{"compound": "CrHO₂", "space_group": "Pna2₁", "method": "r²SCAN+U", "formation energy from the elements [eV/atom]": -1.91, "expt.": "Cr2O3(H2O) (phase not stated): formation enthalpy = -358 kcal/mol (298 K)"}